Computed values

According to PET-MAD-S 1.6 (machine-learned potential), cubic Rb2PdH6 [#225] has a bulk modulus B of 14 GPa.
At the r2SCAN+D3(BJ) level, monoclinic YTaS4 [#10] shows a bulk modulus B of 36 GPa.
According to MACE-MPA-0 (machine-learned potential), monoclinic ZrTaW2C4 [#12] has a bulk modulus B of 282 GPa.
According to MACE-MPA-0 (machine-learned potential), CrAu2 [Pnma] (remark: not the ground state) has a bulk modulus B of 129 GPa.